Simulation summary

r²SCAN+D3(BJ) run on RbGeFBr2 in P2_1/m, neutral Br monovacancy, 40-atom cell (remark: doubtful: the result may have an error that comes from the set-up or the analysis) finished: largest atomic spin magnetic moment = 0.122 Bohr magnetons
HSE06 run on double perovskite OsCuSr2O6 finished: largest atomic spin magnetic moment = 1.074 Bohr magnetons
PBEsol run on Cu2MgSiS4 in Pmn2_1, Mo incorporated on the Si sublattice, 1 in 4 (remark: doubtful: two programs disagree under PBEsol) finished: largest atomic spin magnetic moment = 1.132 Bohr magnetons
HSE12s run on infinite-layer SrCuO2 in P4/mmm, Ni substituting for Cu, 1 in 8 finished: largest atomic spin magnetic moment = 0.762 Bohr magnetons
r²SCAN run on ordered In0.875Ga0.125P0.125As0.875 in P1, neutral In monovacancy (site 3 of 7), 32-atom cell finished: largest atomic spin magnetic moment = 0.273 Bohr magnetons
r²SCAN run on SnCs2Cl2I2 in I4/mmm, neutral Sn on the I site, 35-atom cell (remark: doubtful) finished: largest atomic spin magnetic moment = 0.868 Bohr magnetons
r²SCAN+D3(BJ) run on ErSeI in Pmmn, 2D slab, 2 layers (remark: not the ground state) finished: largest atomic spin magnetic moment = 2.947 Bohr magnetons
r²SCAN50 run on Ga6P2AsSb3 in P3m1, neutral Ga monovacancy (next to 3 As and 1 Sb), 36-atom cell finished: largest atomic spin magnetic moment = 0.123 Bohr magnetons
M06-SX run on Cs4RhO4 in C2/m finished: largest atomic spin magnetic moment = 1.774 Bohr magnetons, median of the optical transition energies = 8.764 eV
r²SCAN run on scheelite NbGdO4 finished: largest atomic spin magnetic moment = 6.750 Bohr magnetons
optB88-vdW run on RuCs2F2IBr3 in Fmm2 finished: largest atomic spin magnetic moment = 1.473 Bohr magnetons
HSE06 run on GaMn3N in R-3m finished: largest atomic spin magnetic moment = 2.973 Bohr magnetons [experimental value: GaMn3N (cubic, Pm-3m): ordered moment 2.34 μB (for Mn, 4.2 K)]
HSE06+D3(BJ) run on VHf2S3Se3 in Cm finished: largest atomic spin magnetic moment = 1.166 Bohr magnetons
HISS run on ordered MoVS3.5Se0.5 in P3m1 finished: largest atomic spin magnetic moment = 1.261 Bohr magnetons
GAM run on MnTlAsI6 in P312 finished: largest atomic spin magnetic moment = 4.468 Bohr magnetons
HSE06 run on UNa2O3 in C2/m, (010) face, 10.2 Å film finished: largest atomic spin magnetic moment = 1.625 Bohr magnetons
r²SCAN+rVV10 run on Cs2NaMnH6 in P-3m1, (11-20) surface, 12.4 Å film finished: largest atomic spin magnetic moment = 1.717 Bohr magnetons
vdW-DF-cx run on delafossite CoPtO2, W incorporated on the Pt sublattice, 1 in 7 (remark: doubtful: differences from other cells or methods may come from unequal k-meshes, smearings or other settings) finished: largest atomic spin magnetic moment = 0.714 Bohr magnetons
r²SCAN+rVV10 run on MnTi2SeS5 in Cm finished: largest atomic spin magnetic moment = 3.092 Bohr magnetons, energy of mixing ΔE_mix (reference states: Ti2MnSe6 and Ti2MnS6, both in space group C2/m) = -7.299 meV/atom
Hartree-Fock run on K4AuCuAs2 in C2/m, Sr substituting for K, 1 in 16 finished: largest atomic spin magnetic moment = 0.036 Bohr magnetons
PBEsol run on DyAu2In in Fm-3m, Lu substituting for Dy, 1 in 8 finished: largest atomic spin magnetic moment = 4.702 Bohr magnetons
HISS run on ReRb2Br6 in Fm-3m, (110) face, 11.1 Å film (remark: not the ground state) finished: largest atomic spin magnetic moment = 2.352 Bohr magnetons
r²SCAN run on CoMn2O6, 2D slab finished: largest atomic spin magnetic moment = 2.691 Bohr magnetons
TM run on Ba3Tm2O5Cl2 in I4/mmm finished: largest atomic spin magnetic moment = 1.878 Bohr magnetons
HSE12 run on NaCl-type SnSe, Co incorporated on the Sn sublattice, 3.7% Co finished: largest atomic spin magnetic moment = 2.763 Bohr magnetons
WC run on BiMoF6 in R-3 finished: largest atomic spin magnetic moment = 2.403 Bohr magnetons
rVV10 run on MoOCl3 in C2 (remark: doubtful: the result may have an error that comes from the set-up or the analysis) finished: largest atomic spin magnetic moment = 0.457 Bohr magnetons
WC run on BaVF6 in R-3, (11-20) surface, 3.7 Å film finished: largest atomic spin magnetic moment = 0.928 Bohr magnetons
MGGAC run on FeSO4 in Pmn21 (remark: not the ground state) finished: largest atomic spin magnetic moment = 3.732 Bohr magnetons [experimental value: FeSO4 (orthorhombic, Cmcm): ordered moment 4.1 μB (for Fe, 4.2 K)]
HSE06 run on LuGdO3 in Pnma finished: largest atomic spin magnetic moment = 6.925 Bohr magnetons
LDA run on Heusler AlCo2Zr, (110) face, 10.6 Å film finished: largest atomic spin magnetic moment = 0.000 Bohr magnetons
PBEsol run on ordered Cs0.5Na0.5C in Pbcm, neutral C monovacancy (5-fold site), 32-atom cell (remark: doubtful: differences from other cells or methods may come from unequal k-meshes, smearings or other settings) finished: largest atomic spin magnetic moment = 1.405 Bohr magnetons